Calculated properties

* SnZnS2, freestanding sheet: PBE (remark: doubtful) ionisation energy 6.06 eV
* ThCu2 [P6/mmm], (10-11) surface, t_film = 10.1 Å: PBEsol work function Φ 3.24 eV
* Y2TeO6 [R-3], neutral H_i, relative to the pure elements, supercell of 36 atoms: SevenNet-l3i5 (machine-learned potential) formation enthalpy -0.12 eV
* Ta5Nb [P2/m], (100) surface, t_film = 11.3 Å: WC work function Φ 4.05 eV
* HfTi2C3 [P-3m1], (10-10) surface, t_film = 5.5 Å: PBE specific surface energy 3.95 J/m2
* NbPSe [Immm], (100) surface, t_film = 6.9 Å: PET-MAD-S 1.6 (machine-learned potential) specific surface energy 1.22 J/m2
* LaNi2SiGe [I4mm], (110) surface, t_film = 6.2 Å: PBEsol average distance from each atom to its closest neighbor 2.413 Å, height difference between the highest and lowest nuclei in the film 4.261 Å, shortest interatomic distance d_min 2.190 Å
* BAlN2 [Pmn21], (100) surface, 7.1 Å film: PBE0@PBE calculated Eg^dir 4.834 eV
* indium nitride [F-43m]: PBE (remark: doubtful) Hill shear modulus 46.98 GPa, VRH-averaged elastic modulus E 124.8 GPa, C11 154.5 GPa, C12 104.6 GPa, C44 71.60 GPa, Hill-averaged Poisson ratio 0.328
* BeZnO2 [P3m1], (11-20) surface, 8.9 Å film: SevenNet-l3i5 (machine-learned potential) specific surface energy 0.41 J/m2
* 4H-barium ruthenate [P63/mmc], neutral V_O (site 2 of 2), relative to the pure elements, supercell of 40 atoms: PBEsol formation enthalpy 4.09 eV
* In4PAsSb2 [R3m], neutral V_As, relative to the pure elements, supercell of 32 atoms: PBEsol formation enthalpy 1.90 eV
* ScInO3 [R3c], (11-20) surface, t_film = 8.1 Å: MACE-MPA-0+D3(BJ) (machine-learned potential) specific surface energy 1.65 J/m2
* Zr4WC5 [R-3m], neutral V_C (site 3 of 3), relative to the pure elements, supercell of 30 atoms: r2SCAN (remark: doubtful: it includes the strain energy of another functional's geometry) formation enthalpy -0.24 eV
* WMoSe4 [Pmma], sheet, 1 layer: rVV10 cleavage energy 0.46 J/m2
* SnSi3Ge4 [I212121], neutral Ge vacancy (next to 2 Si and 2 Sn), 32-atom cell, from the pure elements: PET-MAD-S 1.6 (machine-learned potential) formation enthalpy 2.22 eV
* PtCu2Al2, (001)-oriented slab, film thickness ca. 13 Å, Miller indices {110} in the underlying tetragonal lattice, Ag substitution at the outermost Cu positions: PBE average distance from each atom to its closest neighbor 2.562 Å, thickness t measured between outermost atomic centres 12.70 Å, minimum distance d_min from a substitution site to any atom in the rest of the slab 2.651 Å
* WMoS2Se2 [P3m1], P_S (site 1 of 4), site fraction 1/12: r2SCAN+D3(BJ) cell length a 3.240 Å, c lattice constant 25.23 Å, mean dopant–neighbour distance over the 3 closest atoms 2.395 Å, volume change per atom -0.376 %
* ordered Sc0.6In0.4N [C2/m], (110) surface, t_film = 9.1 Å: PBE (remark: doubtful: it includes the strain energy of another functional's geometry) specific surface energy 2.04 J/m2
* Fe3CoPdNi [P4mm], Al substituting for Fe (site 5 of 6), 16.7% Al: vdW-DF2 density of states within about 0.4 eV of the Fermi energy 0.830 states/eV per atom, degree of spin polarisation around EF -57.65 %, total magnetization of the cell 17.95 μ_B, largest local magnetic moment (spin contribution) 2.937 μ_B
* Y2GaN3 [R3]: PET-OMat-S+D3(BJ) (machine-learned potential) C44 62.96 GPa, highest Γ-point phonon frequency of the simulation cell 638.2 cm⁻¹, Hill-averaged Poisson ratio 0.359, longitudinal sound velocity vl (polycrystalline) 5.824 km s⁻¹, transverse wave speed cT in a polycrystalline solid 2.730 km s⁻¹, θD from elastic constants 367.9 K
* hexagonal FeTe [P63/mmc], (11-20) surface, 8.0 Å film: SevenNet-l3i5 (machine-learned potential) specific surface energy 0.62 J/m2
* HfO2 [P42/nmc], (100) surface, 5.4 Å film: revPBE calculated electronic band gap 2.60 eV; vs experiment: bulk HfO2 (amorphous): band gap = 5.7 eV (electron energy loss spectroscopy)
* TiNbO4 [I-4m2], (100) surface, t_film = 7.9 Å: PBE net magnetic moment μ 0.00 μ_B/atom
* Ti2NbRu4Al [R-3m], Zn_Al, site fraction 1/4: AM05 (remark: doubtful: it includes the strain energy of another functional's geometry) substitutional energy 1.37 eV
* SrMg2Ag [P4/mmm]: PBEsol volume 25.4 Å³/atom
* Al2NP [C222], S_P, +0.8% biaxial strain in the (110) plane (indexed on the ordered cell), 1 in 8: SevenNet-0 (machine-learned potential) substitutional energy -1.23 eV
* body-centered cubic tantalum, (111) surface, t_film = 10.5 Å: PBE specific surface energy 2.74 J/m2; vs experiment: Ta (Im-3m): mean surface energy = 2.5 J/m² (at the melting point)
* PtCuAl3 [P-3m1], Zn substituting for Al (next to 6 Al, 1 Cu and 4 Pt), 1 in 18: PBEsol (remark: doubtful: it includes the strain energy of another functional's geometry) substitutional energy 0.35 eV
* GaAlNP [P3m1], (11-20) surface, t_film = 7.0 Å: PBEsol specific surface energy 0.46 J/m2
* Ge4SSe2Te [Pm]: rev-vdW-DF2 formation energy from the elements -0.22 eV atom⁻¹
* In2GaSb3 [Imm2], (100) surface, 9.0 Å film: HSE06 ionisation energy 4.93 eV